Calculations on Ti5ON4 (R-3m) with DFT-r2SCAN yield a mean atomic volume of 9.6 Å^3/atom.
Calculations on Ga3Al5O12 (R-3) (no spin) with DFT-HSE06 yield a mean atomic volume of 8.9 Å^3/atom.
Calculations on Y2TeI2 (R-3m) with r2SCAN+rVV10 yield a mean atomic volume of 34.1 Å^3/atom.
With HSE06+D3, we obtain for ScIrSeS2 (Pnma) a mean atomic volume of 17.4 Å^3/atom.
Calculations on Si3PON5 (P21) with DFT-r2SCAN yield a mean atomic volume of 11.5 Å^3/atom.
With DFT-r2SCAN, we obtain for potassium mercury fluoride (KHg2F5) (P2_1/c) a mean atomic volume of 14.6 Å^3/atom.
Calculations on zincblende technetium mononitride with HSE06+D3 yield a mean atomic volume of 11.4 Å^3/atom.
Calculations on Ba2HfNbO6 (Fm-3m) with DFT-r2SCAN yield a mean atomic volume of 14.2 Å^3/atom.
Calculations on lithium cobalt nickel silicide (LiCo3Ni4Si14) (R3) with DFT-r2SCAN yield a mean atomic volume of 12.3 Å^3/atom.
Calculations on ZrTaNbON4 (Cmc2_1) with SCAN yield a mean atomic volume of 13.2 Å^3/atom.
Calculations on Mg7Ge2Bi2 (P-4m2) with DFT-HSE06 yield a mean atomic volume of 25.8 Å^3/atom.
Calculations on BeAu2SiSe4 (I-4) with DFT-r2SCAN yield a mean atomic volume of 22.0 Å^3/atom.
Calculations on YTc4Si2 (Cmmm) with r2SCAN+rVV10 yield a mean atomic volume of 16.2 Å^3/atom.
With r2SCAN+rVV10, we obtain for rubidium gold arsenide (Rb2AuAs) (Cmcm) a mean atomic volume of 32.0 Å^3/atom.
With DFT-r2SCAN, we obtain for HfAuSn intermetallic (F-43m) a mean atomic volume of 22.5 Å^3/atom.
With DFT-r2SCAN, we obtain for In3AsTe3 (Pmm2) a mean atomic volume of 34.6 Å^3/atom.